{"compound": "Ga2AlSbTe6", "space_group": "P-1", "method": "r2SCAN+rVV10", "ΔE_f [eV per atom]": -0.31}
{"compound": "BeSn2N2", "space_group": "Pm", "method": "r2SCAN meta-GGA", "density [g/cm³]": 6.37, "decomposition energy ΔE_d (compound minus competing phases) [meV per atom]": 97, "cohesive energy per atom [eV per atom]": 4.29, "DOS at the Fermi level [per eV per atom]": 0.09}
{"compound": "Bi2IrTe6V", "space_group": "I4/mmm, No. 139", "method": "r2SCAN+rVV10", "magnetic moment per atom [μB/atom]": 0.00}
{"compound": "Ag2HfO5Rh", "space_group": "P21, No. 4", "method": "r2SCAN meta-GGA", "maximum on-site magnetic moment [μB]": 0.54, "magnetization [T]": 0.00, "magnitude of the spin polarisation P at the Fermi energy [%]": 0.00, "energy change from FM to the most stable non-FM ordering [meV per magnetic atom]": -10}
{"compound": "Ti4ON4", "space_group": "I4/m", "system": "(001) surface", "method": "r2SCAN meta-GGA", "γ_surf [J/m²]": 1.30}
{"compound": "CaI6Mg2", "space_group": "P-31m, No. 162", "method": "r2SCAN meta-GGA", "magnetic moment per atom [μB/atom]": 0.00}
{"compound": "In2SnTi", "space_group": "P4/mmm, No. 123", "method": "r2SCAN meta-GGA", "V/N [A^3/atom]": 23.3}
{"compound": "AgBi3Sn2", "space_group": "R-3m, No. 166", "method": "r2SCAN+rVV10", "magnetic moment per atom [μB/atom]": 0.00}
{"compound": "LiMnGe", "space_group": "F-43m", "method": "r2SCAN meta-GGA", "maximum on-site magnetic moment [μB]": 4.05, "magnetization [T]": 0.87, "magnitude of the spin polarisation P at the Fermi energy [%]": 100, "energy change from FM to the most stable non-FM ordering [meV per magnetic atom]": 185.1}
{"compound": "La2Th3", "space_group": "R-3m", "method": "r2SCAN+rVV10", "elastic shear modulus [GPa]": 28.7, "E [GPa]": 70}
{"compound": "GaGeLiN4Si", "space_group": "Pc, No. 7", "method": "r2SCANh", "calculated electronic band gap [eV]": 4.64}
{"compound": "Cr2ZnGe", "space_group": "C2/m", "method": "r2SCAN meta-GGA", "maximum on-site magnetic moment [μB]": 3.59, "magnetization [T]": 0.00, "magnitude of the spin polarisation P at the Fermi energy [%]": 0.00}
{"compound": "YScHfSe5", "space_group": "C2/m", "method": "r2SCAN+rVV10", "V/N [A^3/atom]": 26.4}
{"compound": "Ga2Pt2Te5", "space_group": "P-3m1, No. 164", "method": "r2SCAN+rVV10", "V/N [A^3/atom]": 26.0}
{"compound": "Ni3Pd13Te2", "space_group": "P321, No. 150", "method": "r2SCAN meta-GGA", "ΔE_f [eV per atom]": -0.09}
{"compound": "zinc silicon phosphide", "space_group": "P-4m2, No. 115", "method": "r2SCAN meta-GGA", "V/N [A^3/atom]": 18.9}
{"compound": "Ag4BaO3", "space_group": "Pbcn, No. 60", "method": "r2SCAN meta-GGA", "density [g/cm³]": 7.16, "decomposition energy ΔE_d (compound minus competing phases) [meV per atom]": 7, "cohesive energy per atom [eV per atom]": 3.63}
{"compound": "CuGaAs2Se2", "space_group": "Cm", "system": "(010) surface", "method": "r2SCAN meta-GGA", "γ_surf [J/m²]": 0.54}
{"compound": "In2MoO5", "space_group": "P21/c, No. 14", "method": "HSE06 hybrid DFT", "ΔE_f [eV per atom]": -1.67}
{"compound": "Ni4AlPSe4", "space_group": "R-3m", "method": "r2SCAN+rVV10", "V/N [A^3/atom]": 16.4}
{"compound": "I4N4O2Zr5", "space_group": "Pmm2, No. 25", "method": "HSE06 hybrid DFT", "calculated electronic band gap [eV]": 2.28}
{"compound": "CaFeSi", "space_group": "P-6m2, No. 187", "method": "r2SCAN meta-GGA", "ΔE_f [eV per atom]": -0.16}
{"compound": "GeIr2Pd", "space_group": "P21/m, No. 11", "method": "r2SCAN meta-GGA", "density [g/cm³]": 15.52, "decomposition energy ΔE_d (compound minus competing phases) [meV per atom]": 88, "cohesive energy per atom [eV per atom]": 5.75, "DOS at the Fermi level [per eV per atom]": 0.57}
{"compound": "Ti4O3N2", "space_group": "C2/m", "method": "r2SCAN meta-GGA", "magnetic moment per atom [μB/atom]": 0.00}